a Ge dangling bond (backed by three Ge) near the interface of GeO2 on Ge(001) (0.9 Å into the Ge from interface 1, total charge 0, reaction: Ge-H + NH3 → Ge-NH2 + H2) was studied in HSE06 (remark: one path at one site in one model; an end point may not be fully relaxed; not checked against measurements), where its energy of the initial state relative to the neutral passivated site alone and NH3 in the gas equals 0.70 eV and its energy of the final state relative to the neutral passivated site alone and NH3 in the gas equals 0.91 eV.